First-principles data

Compound & Symmetry & System & Theory & Remark & Result \\
\hline
monoclinic HfO2 & P21/c & Si on Hf's site next to interstitial O, charge -1, spin 1/2, about C1 symmetry, nucleus: O with 1 O at 1.98 Å and 3 Hf at 2.14 to 2.16 Å, with the most spin & PBEsol on HSE06 geometries & this charge is never the stable one & isotropic ¹⁷O hyperfine coupling a -41.1 MHz; axial ¹⁷O hyperfine coupling b (A∥ = a + 2b) -66.1 MHz; quadrupole coupling eQVzz/h of ¹⁷O -4.97 MHz; net spin on the atom (in its Voronoi cell) 0.412 electrons \\
alpha-quartz SiO2 & - & F-H pair (F_i–H_i), charge +1, spin 1/2, about C1 symmetry, nucleus: O with 2 Si at 1.60 to 1.63 Å, 2.45 Å from the atom with the most spin & PBEsol on HSE06 geometries & HSE06, which gave the structure, may spread the hole too far & isotropic ¹⁷O hyperfine coupling a -0.58 MHz; axial ¹⁷O hyperfine coupling b (A∥ = a + 2b) -15.4 MHz; quadrupole coupling eQVzz/h of ¹⁷O -4.55 MHz; net spin on the atom (in its Voronoi cell) 0.092 electrons \\
alpha-Al2O3 & R-3c & Si on Al's site next to interstitial H, charge +1, spin 1/2, about C1 symmetry, nucleus: O with 4 Al at 1.86 to 1.99 Å and 1 H at 2.02 Å, 2.02 Å from the atom with the most spin & HSE06 & this charge is never the stable one & isotropic ¹⁷O hyperfine coupling a -42.9 MHz; axial ¹⁷O hyperfine coupling b (A∥ = a + 2b) -10.5 MHz; quadrupole coupling eQVzz/h of ¹⁷O 2.20 MHz; field-gradient asymmetry η 0.55; net spin on the atom (in its Voronoi cell) 0.057 electrons; net s spin on the atom (in its PAW sphere) 0.005 electrons \\
InGaZnO4 & P2/m & Co on the Ga site, Ga and Zn ordered in rows, charge +1, spin 3/2, about Cs symmetry, nucleus: O with 1 Co at 1.84 Å and 3 In at 2.31 to 2.32 Å, 1.84 Å from the atom with the most spin & r2SCAN on HSE06 geometries & the ground state is unsure; in a test radical the isotropic part was over 25% off the all-electron value & isotropic ¹⁷O hyperfine coupling a -5.04 MHz; axial ¹⁷O hyperfine coupling b (A∥ = a + 2b) 5.26 MHz \\
HfZrO4 & Pc & oxygen divacancy (V_O–V_O), polar orthorhombic phase, Hf and Zr in alternate (001) planes, charge +1, spin 1/2, on the O site with 1 Hf and 2 Zr at a mean 2.11 Å and the O site with 2 Hf and 2 Zr at a mean 2.19 Å, about C1 symmetry, nucleus: O with 2 Zr at 2.06 to 2.13 Å and 1 Hf at 2.15 Å, 2.13 Å from the atom with the most spin & PBEsol on HSE06 geometries & - & isotropic ¹⁷O hyperfine coupling a -5.40 MHz; axial ¹⁷O hyperfine coupling b (A∥ = a + 2b) -2.45 MHz; quadrupole coupling eQVzz/h of ¹⁷O 0.71 MHz; net spin on the atom (in its Voronoi cell) 0.038 electrons \\
anatase TiO2 & I4_1/amd & Al on the Ti site, charge 0, spin 1/2, about Cs symmetry, nucleus: O with 2 Ti at 1.88 to 2.00 Å and 1 Al at 1.89 Å, 2.65 Å from the atom with the most spin, mean of 2 alike & r2SCAN on HSE06 geometries & a lower, rearranged state exists; in a test radical the isotropic part was over 25% off the all-electron value & isotropic ¹⁷O hyperfine coupling a -11.2 MHz; axial ¹⁷O hyperfine coupling b (A∥ = a + 2b) -8.17 MHz \\
ZrSiO4 & I4_1/amd & vacancy on the O sublattice, charge -1, spin 1/2, about Cs symmetry, nucleus: O with 1 Si at 1.61 Å and 2 Zr at 2.20 to 2.21 Å, 2.21 Å from the atom with the most spin, mean of 2 alike & PBEsol on HSE06 geometries & - & isotropic ¹⁷O hyperfine coupling a 4.72 MHz; axial ¹⁷O hyperfine coupling b (A∥ = a + 2b) -1.27 MHz; net spin on the atom (in its Voronoi cell) 0.032 electrons \\
ZnO & - & N-vacancy pair (N_O–V_Zn), charge 0, spin 1/2, about C1 symmetry, nucleus: O with 4 Zn at 1.92 to 1.99 Å, 2.79 Å from the atom with the most spin & r2SCAN on HSE06 geometries & this charge is never the stable one; in a test radical the isotropic part was over 25% off the all-electron value & isotropic ¹⁷O hyperfine coupling a -0.93 MHz; axial ¹⁷O hyperfine coupling b (A∥ = a + 2b) -3.04 MHz \\